First-principles data

PBEsol run on La2Rh3Pt (space group R-3m) finished: electron-phonon resistivity at 300 K = 38 μΩ-cm
SevenNet-l3i5 (machine-learned potential) run on Mo2Al (space group P-3m1) finished: bulk modulus B0 = 208 GPa